Q: What does r²SCAN+rVV10 give for LaYH2I4 (P-6m2)?
A: The mean Bader effective charge Q$_B$ of La is 1.79 e, the mean Bader effective charge Q$_B$ of Y is 1.95 e, the mean Bader effective charge Q$_B$ of H is -0.63 e and the mean Bader effective charge Q$_B$ of I is -0.62 e.